DFT results

TiMoGe₂Si₂ (space group C2), +1.2% biaxial strain in the (100) plane
functional: r2SCAN+rVV10
density of states within about 0.2 eV of the Fermi level: 0.396 states/eV per atom

CaY₆Li (space group P6̄m2)
functional: PBE
density of states within about 0.2 eV of the Fermi level: 2.048 states/eV per atom
shear modulus (Hill average): 13.26 GPa
Young's modulus (Hill average): 34.84 GPa
elastic constant C11: 53.28 GPa
elastic constant C12: 24.86 GPa
elastic constant C13: 16.13 GPa